Simulation summary

rev-vdW-DF2 run on NbP (space group I41md), (100) surface, 8.4 Å film (remark: doubtful: it includes the strain energy of another functional's geometry) finished: specific surface energy = 3.0 J/m²
PET-OMat-S (machine-learned potential) run on ordered NiGe0.5Si0.5 (space group #26) finished: bulk modulus = 148 GPa
DFT-LDA run on ordered Sn0.5Ge0.5 (space group #216) finished: lattice constant a = 6.057 Å
r2SCAN meta-GGA run on TaNbN (space group P3m1), W substituting for Ta, 1 in 9 (remark: doubtful: it includes the strain energy of another functional's geometry) finished: ΔE_sub = 1.6 eV
MACE-MPA-0 (machine-learned potential) run on C8Ta7Zr (space group #139), neutral Ta vacancy defect (site 3 of 3), 32-atom cell, μ_i = μ_i(pure element) finished: E_f = 4.7 eV
HSE06@PBE run on CdTe (space group #156), neutral Te vacancy defect, supercell size: 36 atoms finished: calculated largest gap near E_F = 1.993 eV, calculated occupied-unoccupied gap = 1.993 eV; vs lab value: undoped CdTe (zinc blende, F-43m): band gap 1.47 eV (298 K)
SevenNet-0 (machine-learned potential) run on NaNO2 (space group Imm2), (100) surface, 5.3 Å film finished: specific surface energy = 0.2 J/m²
DFT-LDA run on beta-BiI, substitutional Te on the I site (site 2 of 2), 1/12 substitution (remark: doubtful: it includes the strain energy of another functional's geometry) finished: ΔE_sub = 1.2 eV
r2SCAN meta-GGA run on B2 CoFe (110) (space group #221), 4.0-Å-thick slab finished: electronic density of states near the Fermi level (within about 0.2 eV) = 0.668 states/eV per atom, electron spin polarization in an energy window around E_F = -54.08 %, largest atomic spin magnetic moment = 3.010 μB
MS2 run on Al2LaO6Y (space group #155), substitutional Pb on the Al site, 1/8 substitution (remark: doubtful: it includes the strain energy of another functional's geometry) finished: ΔE_sub = 9.3 eV
PBE0@PBE run on ordered Si0.5Ge0.5 (010) (space group #40), H-terminated 16.6 Å slab finished: ionization potential (IP) = 5.3 eV
DFT (PBEsol) run on SSc (space group #71), with -0.75% equibiaxial strain applied parallel to (110) finished: lattice constant a = 3.616 Å, unit-cell edge length b = 3.667 Å, lattice parameter c = 5.114 Å
DFT (PBEsol) run on ordered CdS0.5Se0.5 (space group #156), substitutional Ga on the Cd site (site 3 of 6), 1/18 substitution (remark: doubtful) finished: mean dopant–neighbour distance over the 4 closest atoms = 2.403 Å
DFT (PBE) run on Sc4InGaN6 (space group C2/m), neutral Sc vacancy (site 1 of 2), 24-atom cell finished: avg. 1NN radial relaxation around the defect (+ outward, − inward) = 0.150 Å, maximum displacement of a host atom from its unrelaxed position = 0.185 Å
MACE-MPA-0+D3(BJ) (machine-learned potential) run on ordered AlP0.5As0.5 (space group #8) finished: enthalpy of formation = -0.5 eV atom⁻¹
DFT (PBEsol) run on C4NbTi3 (space group #221) finished: atomic volume = 10 Å³ per atom
SCAN run on rock-salt CTi (001), 12.9-Å-thick slab finished: calculated electronic band gap = 0.0 eV
PBE+rVV10L run on CoPd (11-20) (space group #187), 9.3-Å-thick slab finished: magnetization M = 1.1 μ_B/atom
EAM (force field) run on Cu4Ni (001) (space group #12), 10.9-Å-thick slab finished: specific surface energy = 2.3 J/m²
PET-OMat-S (machine-learned potential) run on Ru9TaW2 (space group #164) finished: enthalpy of formation = -0.1 eV atom⁻¹
LDA (VWN) run on fluorite-type NiSi2 (111), 9.4-Å-thick slab (remark: doubtful: it includes the strain energy of another functional's geometry) finished: specific surface energy = 1.3 J/m²
r2SCAN meta-GGA run on In2Ga4Al6As3P9 (space group P1) (remark: doubtful: it includes the strain energy of another functional's geometry) finished: enthalpy of formation = -0.6 eV atom⁻¹
DFT (PBE) run on WMoO6 (space group P4mm), neutral W vacancy, under -1.6% of biaxial strain in the (001) plane, 32-atom cell, from the pure elements (remark: doubtful: it includes the strain energy of another functional's geometry) finished: E_f = 16.9 eV
PET-OMat-S+D3(BJ) (machine-learned potential) run on O2Sn (0001) (space group #154), 12.8-Å-thick slab finished: specific surface energy = 0.7 J/m²
PBE+D3(BJ) run on In2S6Zn3 (space group #156), neutral In vacancy defect (6-fold site), 33-atom cell, μ_i = μ_i(pure element) finished: E_f = 4.9 eV
DFT (PBE) run on Ta2WSi6 (space group C222), (001) surface, 6.6 Å film finished: calculated electronic band gap = 0.0 eV
DFT (PBE) run on CoTe2Zn (11-20) (space group #160), 6.2-Å-thick slab finished: magnetization M = 0.5 μ_B/atom
PET-MAD-S 1.6 (machine-learned potential) run on fully lithiated graphite (C6Li), neutral Li vacancy defect, (0001) biaxial strain ε = -3%, 42-atom cell, C-rich limit finished: E_f = -0.5 eV
PBE+D3(BJ) run on CdI2-type HfS2, two-dimensional structure, number of layers: 3 finished: electron effective mass m* = 0.44 m_0
DFT (PBEsol) run on Al3O6Sc (space group #146), substitutional N on the O site (site 1 of 2), 1/24 substitution finished: net spin magnetisation per cell = 1 μB, largest atomic spin magnetic moment = 0.547 μB
rigid-ion Morse (force field) run on ferroelectric orthorhombic O2Zr (100), 7.9-Å-thick slab (remark: doubtful: the cells may differ in a second way, such as a distortion that only some of them made, so their differences needn't come from the stated change) finished: specific surface energy = 2.1 J/m²; vs lab value: O2Zr (monoclinic, P21/c): mean surface energy 2.9 J/m² (surface enthalpy, hydrated surface, averaged over facets, calorimetry on nanoparticles)
DFT (PBE) run on delta1-MoN (11-20), 8.6-Å-thick slab finished: electronic density of states near the Fermi level (within about 0.2 eV) = 0.630 states/eV per atom